| compound | symmetry | system | functional | remark | ⁶⁹Ga quadrupole coupling constant [MHz] | Voronoi spin population of the atom [electrons] |
|---|---|---|---|---|---|---|
| InGaZnO<sub>4</sub> | P2/m | Ga interstitial, Ga and Zn ordered in rows, charge +2, spin 1/2, about Cs symmetry, nucleus: Ga with 4 O at 1.86 to 1.93 Å and 1 In at 2.47 Å, part of the defect, 2.47 Å from the atom with the most spin | DD-PBE0 on HSE06 geometries | this charge is never the stable one | -19.2 | 0.158 |